Calculated properties

compound; space group; system; theory; V/N [Å³ per atom]
K2TaNbO6; Imm2; +2% equibiaxial strain in (010); MACE-MPA-0 (machine-learned potential); 13.8